## ethylenediamine-assisted reaction SiF3-OSi(OH)3 + H2O (aq, Si-O cleavage, SiO2 cluster model), microsolvated by 3 extra waters, 1 mol/L etchant, associative route, not the most favorable path found
ωB97M-V/SMD//B3LYP-D4 results
remark: this method missed its lab check
free energy of activation ΔG_act (25 °C, max. rise from reactants or any prior minimum): 38.9 kJ/mol

## the aqueous cleavage of the Ga-N bond of Ga(OH)2(H2O)-NHGa(OH)2(H2O) (a cluster model of GaN) by two HF, 3 further explicit waters, etchant at 1 mol/L, its parts already together, a path on which the metal first binds the new group
ωB97M-V/C-PCM//B3LYP-D4 results
remark: this method missed its lab check; rough, as its top isn't a saddle; the metal has fewer neighbors than in many solids, so may react far more easily than its film; the metal may hold too few waters; ωB97M-V's barriers on metals are below measured ones; forms with a further bridge, which can be much lower, were left out
free energy of activation ΔG_act (25 °C, max. rise from reactants or any prior minimum): 64.8 kJ/mol
log10 of the Eyring rate constant per bond (s⁻¹) at 25 °C and 1 M preassociated etchant: 1.4

## Si–O bond rupture in Si(OH)3-OH on reaction with H2SO4 in aqueous medium, with 3 extra water molecules treated explicitly, 1 mol L⁻¹ preassembled etchant, via an associative pathway
LC-ωPBE-D3(BJ)/SMD//B3LYP-D4 results
remark: this method missed its lab check
free energy of activation ΔG_act (25 °C, max. rise from reactants or any prior minimum): 52.8 kJ/mol
log10 of the Eyring rate constant per bond (s⁻¹) at 25 °C and 1 M preassociated etchant: 3.5

## Si–O bond cleavage in Si(OSiH3)(OH)2-OSiH3 (a cluster model of SiO2) by HF together with H3O⁺ in aqueous solution, 1 M pre-complexed etchant, +3 explicit H2O, associative route, alternative to the lowest route found
LC-ωPBE-D3(BJ)/SMD//B3LYP-D4 results
remark: this method missed its lab check
free energy of activation ΔG_act (25 °C, max. rise from reactants or any prior minimum): 72.6 kJ/mol

## H2SO4-assisted hydrolysis of the Si–O bond in Si(CH3)(OH)2-OSiH3 (a low-k organosilicate cluster model) in aqueous solution, 1 M pre-complexed etchant, +3 explicit H2O, associative route, alternative to the lowest route found
ωB97M-V/SMD//B3LYP-D4 results
remark: this method missed its lab check
free energy of activation ΔG_act (25 °C, max. rise from reactants or any prior minimum): 81.8 kJ/mol

## the aqueous cleavage of the Si-Ge bond of Si(OSiH3)2(GeH3)-GeH3 (a cluster model of SiGe under its native oxide) by F⁻, 3 further explicit waters, etchant at 1 mol/L, an alternative to the lowest path found, associative path
PBE0-D3(BJ)/SMD//B3LYP-D4 results
remark: this method missed its lab check; ωB97M-V's barriers for Ge and SiGe are far above those from measured etch rates
free energy of activation ΔG_act (25 °C, max. rise from reactants or any prior minimum): 59.9 kJ/mol

## the aqueous cleavage of the Ge-Si bond of Ge(SiH3)(OH)2-SiH3 (a cluster model of SiGe) by F⁻, 1 further explicit water, etchant at 1 mol/L, associative path
ωB97M-V/SMD//B3LYP-D4 results
remark: this method missed its lab check; with so few waters the separated reactants lie too high, so the etchant seems too reactive; ωB97M-V's barriers for Ge and SiGe are far above those from measured etch rates
free energy of activation ΔG_act (25 °C, max. rise from reactants or any prior minimum): 91.9 kJ/mol
lg(k/s⁻¹) per bond from Eyring theory at 25 °C and c(etchant) = 1 mol/L: -3.3
log10 k_Eyring (second order, per bond, k in L mol⁻¹ s⁻¹, dilute limit, 25 °C): -2.4

## the aqueous cleavage of the Si-N bond of SiCl(OH)2-NHSiH3 (a cluster model of nitride with leftover Cl) by F⁻, 3 further explicit waters, etchant at 1 mol/L, associative path
ωB97M-V/C-PCM//B3LYP-D4 results
remark: this method missed its lab check; a lower path may exist; ωB97M-V's Si-N barriers are far below those from measured etch rates
free energy of activation ΔG_act (25 °C, max. rise from reactants or any prior minimum): 93.7 kJ/mol
lg(k/s⁻¹) per bond from Eyring theory at 25 °C and c(etchant) = 1 mol/L: -3.6

## aqueous etch step in which acetic acid breaks the W-O bond of the WO3 model cluster WO2(OH)-OWO2OH, 1 M etchant, 3 extra explicit solvent waters, competing path to the lowest found, bond from metal to incoming group forms first
r2SCAN-D4/SMD//B3LYP-D4 results
remark: this method missed its lab check; the metal has fewer neighbors than in many solids, so may react far more easily than its film; the metal may hold too few waters; ωB97M-V's barriers on metals are below measured ones; forms with a further bridge, which can be much lower, were left out
free energy of activation ΔG_act (25 °C, max. rise from reactants or any prior minimum): 46.9 kJ/mol

## aqueous cleavage of the Si-O bond of Si(CH2NH2)(OH)2-OSiH3 (a cluster model of a low-k film or a silane's monolayer) by HF, microsolvated by 3 extra waters, 1 mol/L etchant, associative route
ωB97M-V/SMD//B3LYP-D4 results
remark: this method missed its lab check
free energy of activation ΔG_act (25 °C, max. rise from reactants or any prior minimum): 47.4 kJ/mol
lg(k/s⁻¹) per bond from Eyring theory at 25 °C and c(etchant) = 1 mol/L: 4.5

## Ge–Si oxidation reaction between HO2⁻ and the Ge(SiH3)3–SiH3 molecular cluster model of SiGe in aqueous solution, stepwise oxidative pathway, 1 M etchant, 3 added explicit waters
r2SCAN-D4/SMD//B3LYP-D4 results
remark: this method missed its lab check; the vibrations don't confirm a saddle; a lower path may exist; ωB97M-V's barriers for Ge and SiGe are far above those from measured etch rates
free energy of activation ΔG_act (25 °C, max. rise from reactants or any prior minimum): 34.7 kJ/mol
lg(k/s⁻¹) per bond from Eyring theory at 25 °C and c(etchant) = 1 mol/L: 6.7

## aqueous-phase Si–N bond breaking by HF in silicon nitride modeled by the Si(OH)3-NHSi(OH)3 cluster, microsolvated by 3 extra waters, 1 mol/L etchant, associative route
LC-ωPBE-D3(BJ)/SMD//B3LYP-D4 results
remark: this method missed its lab check; ωB97M-V's Si-N barriers are far below those from measured etch rates
free energy of activation ΔG_act (25 °C, max. rise from reactants or any prior minimum): 45.3 kJ/mol
lg(k/s⁻¹) per bond from Eyring theory at 25 °C and c(etchant) = 1 mol/L: 4.9

## Ga(OH)2(H2O)–OGa(OH)2(H2O) + H2O (aqueous Ga–O cleavage assisted by NH3, Ga2O3 cluster model), explicit solvation by 3 extra waters, 1 molar etchant, hydrolytic mechanism
LC-ωPBE-D3(BJ)/SMD//B3LYP-D4 results
remark: this method missed its lab check; the metal has fewer neighbors than in many solids, so may react far more easily than its film; the metal may hold too few waters; ωB97M-V's barriers on metals are below measured ones; forms with a further bridge, which can be much lower, were left out
free energy of activation ΔG_act (25 °C, max. rise from reactants or any prior minimum): 34.0 kJ/mol
lg(k/s⁻¹) per bond from Eyring theory at 25 °C and c(etchant) = 1 mol/L: 6.8

## HF2⁻ attack with Si–N bond breaking at the SiF2-NH site of a SiF2NH(SiH2NH)2 ring cluster representing silicon nitride in aqueous medium, microsolvated by 3 extra waters, 1 mol/L etchant, associative route
ωB97M-V/C-PCM//B3LYP-D4 results
remark: this method missed its lab check; ωB97M-V's Si-N barriers are far below those from measured etch rates
free energy of activation ΔG_act (25 °C, max. rise from reactants or any prior minimum): 62.0 kJ/mol
lg(k/s⁻¹) per bond from Eyring theory at 25 °C and c(etchant) = 1 mol/L: 1.9

## Si–O bond rupture in Si(OH)2F-OH on reaction with HF in aqueous medium, microsolvated by 3 extra waters, 1 mol/L etchant, associative route
DLPNO-CCSD(T)/CBS//B3LYP-D4 plus ωB97M-V/SMD solvation results
remark: this method missed its lab check
free energy of activation ΔG_act (25 °C, max. rise from reactants or any prior minimum): 48.9 kJ/mol
lg(k/s⁻¹) per bond from Eyring theory at 25 °C and c(etchant) = 1 mol/L: 4.2

## cleavage of the Si-N bond in Si(NH2)2F-NHSiH3 (a Si3N4 model cluster) by aqueous F⁻, microsolvated by 6 extra waters, 1 mol/L etchant, associative route, not the most favorable path found
ωB97M-V/C-PCM//B3LYP-D4 results
remark: this method missed its lab check; ωB97M-V's Si-N barriers are far below those from measured etch rates
free energy of activation ΔG_act (25 °C, max. rise from reactants or any prior minimum): 71.0 kJ/mol

## F⁻-induced Si–Si bond breaking in water at a Si(OH)2-Si edge position of the H-passivated Si10 cage mimicking Si(100), microsolvated by 3 extra waters, 1 mol/L etchant, associative route
ωB97M-V/SMD//B3LYP-D4 results
remark: this method missed its lab check
free energy of activation ΔG_act (25 °C, max. rise from reactants or any prior minimum): 33.2 kJ/mol
lg(k/s⁻¹) per bond from Eyring theory at 25 °C and c(etchant) = 1 mol/L: 7.0
log10 k_Eyring (second order, per bond, k in L mol⁻¹ s⁻¹, dilute limit, 25 °C): 7.0

## the aqueous cleavage of the Y-O bond of YF2(H2O)-OY(OH)2(H2O) (a cluster model of Y2O3) by HF, 3 further explicit waters, etchant at 1 mol/L, an alternative to the lowest path found, a path on which the metal first binds the new group
PBE0-D3(BJ)/SMD//B3LYP-D4 results
remark: this method missed its lab check; the metal has fewer neighbors than in many solids, so may react far more easily than its film; the metal may hold too few waters; ωB97M-V's barriers on metals are below measured ones; forms with a further bridge, which can be much lower, were left out
free energy of activation ΔG_act (25 °C, max. rise from reactants or any prior minimum): 39.0 kJ/mol

## SiH2(OH)-Si(SiH3)3 + CH3CO3H reaction (aqueous Si-Si oxidation, cluster model of Si), stepwise oxidative pathway, 1 M etchant, 3 added explicit waters
ωB97M-V/SMD//B3LYP-D4 results
remark: this method missed its lab check
free energy of activation ΔG_act (25 °C, max. rise from reactants or any prior minimum): 77.7 kJ/mol
lg(k/s⁻¹) per bond from Eyring theory at 25 °C and c(etchant) = 1 mol/L: -0.8
log10 k_Eyring (second order, per bond, k in L mol⁻¹ s⁻¹, dilute limit, 25 °C): -0.8

## B(OH)2–NHSiH3 + H2O (aqueous B–N cleavage, SiBN cluster model), associative reaction in pure water with 3 more waters included explicitly
r2SCAN-D4/SMD//B3LYP-D4 results
remark: this method missed its lab check
free energy of activation ΔG_act (25 °C, max. rise from reactants or any prior minimum): 64.1 kJ/mol
base-10 logarithm of the per-bond Eyring rate (s⁻¹) in neat water at 25 °C: 1.6

## aqueous cleavage of the Si-N bond of Si(NHSiH3)2F-NHSiH3 (a cluster model of silicon nitride) by HO2⁻ (keeping its O-O bond), microsolvated by 3 extra waters, 1 mol/L etchant, associative route
ωB97M-V/C-PCM//B3LYP-D4 results
remark: this method missed its lab check; ωB97M-V's Si-N barriers are far below those from measured etch rates
free energy of activation ΔG_act (25 °C, max. rise from reactants or any prior minimum): 45.7 kJ/mol
lg(k/s⁻¹) per bond from Eyring theory at 25 °C and c(etchant) = 1 mol/L: 4.8

## the aqueous cleavage of the Si-C bond of Si(OH)3-CH2SiH3 (a cluster model of SiC or SiCO) by water, no further explicit waters, etchant at 1 mol/L, an alternative to the lowest path found, dissociative path
DLPNO-CCSD(T)/CBS//B3LYP-D4 plus ωB97M-V/SMD solvation results
remark: this method missed its lab check
free energy of activation ΔG_act (25 °C, max. rise from reactants or any prior minimum): 227.7 kJ/mol

## the aqueous cleavage of the Ge-H bond of Ge(SiH3)3-H (a cluster model of SiGe) by OH⁻, 3 further explicit waters, etchant at 1 mol/L, direct path with no adduct
ωB97M-V/C-PCM//B3LYP-D4 results
remark: this method missed its lab check; ωB97M-V's barriers for Ge and SiGe are far above those from measured etch rates
free energy of activation ΔG_act (25 °C, max. rise from reactants or any prior minimum): 128.5 kJ/mol
lg(k/s⁻¹) per bond from Eyring theory at 25 °C and c(etchant) = 1 mol/L: -9.7

## aqueous-phase Si–N bond breaking by H3PO4 in silicon nitride modeled by the Si(NH2)3-NHSiH3 cluster, microsolvated by 3 extra waters, 1 mol/L etchant, associative route
LC-ωPBE-D3(BJ)/SMD//B3LYP-D4 results
remark: this method missed its lab check; probably overstates the barrier, as another protonated group would leave first; ωB97M-V's Si-N barriers are far below those from measured etch rates
free energy of activation ΔG_act (25 °C, max. rise from reactants or any prior minimum): 47.7 kJ/mol
lg(k/s⁻¹) per bond from Eyring theory at 25 °C and c(etchant) = 1 mol/L: 4.4

## aqueous cleavage of the Si-O bond of Si(OH)2-O in the ring Si(OH)2O(SiH2O) (a cluster model of strained SiO2) by water, neat H₂O, 3 added explicit H₂O, associative route other than the lowest-lying one located
DLPNO-CCSD(T)/CBS//B3LYP-D4 plus ωB97M-V/SMD solvation results
remark: this method missed its lab check
free energy of activation ΔG_act (25 °C, max. rise from reactants or any prior minimum): 41.1 kJ/mol

## the aqueous cleavage of the Si-Ge bond of SiH2(OH)-Ge(SiH3)3 (a cluster model of SiGe) by OH⁻, 3 further explicit waters, etchant at 1 mol/L, direct path with no adduct
r2SCAN-D4/SMD//B3LYP-D4 results
remark: this method missed its lab check; ωB97M-V's barriers for Ge and SiGe are far above those from measured etch rates
free energy of activation ΔG_act (25 °C, max. rise from reactants or any prior minimum): 58.9 kJ/mol
lg(k/s⁻¹) per bond from Eyring theory at 25 °C and c(etchant) = 1 mol/L: 2.5

## peracetic acid-mediated oxidation of the Ge–H bond of Ge(SiH3)2F-H (a molecular model of SiGe) in water, stepwise oxidative pathway, 1 M etchant, 3 added explicit waters
PBE0-D3(BJ)/SMD//B3LYP-D4 results
remark: this method missed its lab check; B3LYP-D4 and ωB97M-V disagree, so the saddle may be misplaced; ωB97M-V's barriers for Ge and SiGe are far above those from measured etch rates
free energy of activation ΔG_act (25 °C, max. rise from reactants or any prior minimum): 99.8 kJ/mol
lg(k/s⁻¹) per bond from Eyring theory at 25 °C and c(etchant) = 1 mol/L: -4.7

## the aqueous cleavage of the Ge-O bond of GeCl3-OGeH3 (a cluster model of GeO2) by HF with H3O⁺, 3 further explicit waters, etchant at 1 mol/L, its parts already together, associative path
ωB97M-V/C-PCM//B3LYP-D4 results
remark: this method missed its lab check
free energy of activation ΔG_act (25 °C, max. rise from reactants or any prior minimum): 59.7 kJ/mol
log10 of the Eyring rate constant per bond (s⁻¹) at 25 °C and 1 M preassociated etchant: 2.3

## aqueous Si(OH)2F-F + OH⁻ reaction (Si-F bond broken), microsolvated by 3 extra waters, 1 mol/L etchant, associative route
DLPNO-CCSD(T)/CBS//B3LYP-D4 plus ωB97M-V/SMD solvation results
remark: this method missed its lab check
free energy of activation ΔG_act (25 °C, max. rise from reactants or any prior minimum): 58.5 kJ/mol
lg(k/s⁻¹) per bond from Eyring theory at 25 °C and c(etchant) = 1 mol/L: 2.5

## aqueous cleavage of the Si-C bond of Si(OH)3-CH2SiH3 (a cluster model of SiC or SiCO) by two HF, 3 further explicit waters, etchant at 1 mol/L, its parts already together, a second alternative to the lowest path found, direct path with no adduct
r2SCAN-D4/SMD//B3LYP-D4 results
remark: this method missed its lab check
free energy of activation ΔG_act (25 °C, max. rise from reactants or any prior minimum): 139.7 kJ/mol

## the aqueous cleavage of the Si-C bond of Si(OH)3-CH3 (a cluster model of a low-k organosilicate) by acid hydrolysis with H3O⁺, 3 further explicit waters, etchant at 1 mol/L, an alternative to the lowest path found, direct path with no adduct
r2SCAN-D4/SMD//B3LYP-D4 results
remark: this method missed its lab check; probably too high, as the hydronium must stay beside the bond
free energy of activation ΔG_act (25 °C, max. rise from reactants or any prior minimum): 174.2 kJ/mol

## reaction of HF with Si(CH3)(NH2)2–NHSiH3 (model compound for SiCN) that cleaves the Si–N linkage in aqueous solution, microsolvated by 3 extra waters, 1 mol/L etchant, associative route, not the most favorable path found
PBE0-D3(BJ)/SMD//B3LYP-D4 results
remark: this method missed its lab check; ωB97M-V's Si-N barriers are far below those from measured etch rates
free energy of activation ΔG_act (25 °C, max. rise from reactants or any prior minimum): 64.9 kJ/mol